Calculated properties

crystal	space group	method	E_f [eV per atom]
AlCrTaO6	P42nm	r2SCAN+U	-2.8
yttrium ruthenium silicide YRuSi2	Pnma, No. 62	r²SCAN	-0.9
Ir3S4	C2/m	r²SCAN	-0.5
double perovskite Pr2MgIrO6	-	r²SCAN	-2.7
barium copper arsenide BaCuAs	P213, No. 198	r2SCAN+rVV10	-0.9
SrCa5Mn4Ga2O16	Pm, No. 6	r2SCAN+U	-2.6
Nb5VSb2	P-4m2	r²SCAN	-0.3
europium osmium rhodium boride EuOsRhB2	F222, No. 22	r²SCAN	-0.6
La2Th5O13	R3m	r²SCAN	-4.0
Na3Pu3TeS8	R-3m, No. 166	r²SCAN	-1.5
sodium mercury antimonide NaHgSb	P63mc, No. 186	r2SCAN+rVV10	-0.3
Fe5Ir	Cmmm	r²SCAN	-0.1
SnGe2O4	P42/mbc, No. 135	r²SCAN	-1.4
Ca8InSn2 intermetallic	C2/m, No. 12	r²SCAN	-0.5
C24H44Cu2O10	P-1	r2SCAN+rVV10	-0.4
Ca4Pt3Au intermetallic	P4/mmm, No. 123	r²SCAN	-0.9
Mg2V(PO4)(P2O7)	P21/c, No. 14	r2SCAN+U	-2.7
MnUF6·3H2O	C2/c, No. 15	r2SCAN+U	-2.3
silver titanium sulfide AgTi4S8	C2/m, No. 12	r²SCAN	-1.4
SrIr2Sn2 intermetallic	I4/mmm, No. 139	r²SCAN	-0.5
C5H8N6O	P21/c, No. 14	r2SCAN+rVV10	-0.2
Ti6IrPd	Pm-3	r²SCAN	-0.5
La2PtZn7 intermetallic	P-4m2, No. 115	r²SCAN	-0.5
CoGa2 intermetallic	Fddd, No. 70	r²SCAN	-0.1